Ruddlesden-Popper dibarium stannate in I4/mmm, point defect V_{Ba}; r2SCAN with HSE06 band edges; emission width at 300 K (electron capture at charge -1) 0.58 eV
gallium orthovanadate (GaVO4) in Cmcm, point defect O_{i}, defect formation energy minimized over growth conditions; r2SCAN with HSE06 band edges; formation energy with Fermi level at valence band top (charge +1) 1.47 eV; formation energy with Fermi level at valence band top (charge 0) 3.05 eV; formation energy with Fermi level at valence band top (charge -1) 6.86 eV; formation energy with Fermi level at valence band top (charge -2) 9.73 eV
monoclinic ZrO2 in P21/c, Cl on O's site next to interstitial O; HSE06 (remark: Cl_O–O_i(+5) has rearranged away from the named sites; the host may rearrange around Cl_O–O_i(+5); Cl_O–O_i(+5) may not be converged); net spin moment (charge +5) 0 μB
(1 1 1)-oriented SrPtSi surface in P213, Sr termination above Si; r2SCAN; work function 3.46 eV
CuBS2 in I-42d, point defect Si_{B}; HSE06; transition level above valence band (+1/-1) 2.40 eV; transition level below conduction band (+1/-1) 0.37 eV
Ca3BN3 in P4/mmm, neutral point defect V_{Ca}, 2h site at (0.5, 0.5, 0.28), Ca-rich conditions; r2SCAN; unrelaxed formation energy 4.44 eV
AgZn3GaS5 in P1, point defect Ag_{Zn}, 1a site at (0.01, 0.79, 0.41); r2SCAN with HSE06 band edges (remark: further charges may be stable); transition level above valence band (0/-1) 0.66 eV; transition level below conduction band (0/-1) 2.19 eV
monoclinic hafnium dioxide, S_{O}-W_{Hf} pair; r2SCAN (remark: some electrons of S_O–W_Hf(-4) may be the host's own; some electrons of W_Hf(-3) may be the host's own; a level of S_O–W_Hf may be missing); binding energy (positive if they attract) (S_O(-1) + W_Hf(-3) → S_O–W_Hf(-4)) 1.68 eV